Calculated properties

Q: What does HISS give for a Si dangling bond (backed by three C) with added F near the interface of nitrided SiO2 on the polar faces of 4H-SiC (0.7 Å into the 4H-SiC from interface 1, the Si face, (0001), of 4H-SiC against nitrided SiO2) (remark: one site in one model; shallow levels aren't counted; a lower structure may be missing)?
A: The stable charge across the gap of 4H-SiC is 0.00 e.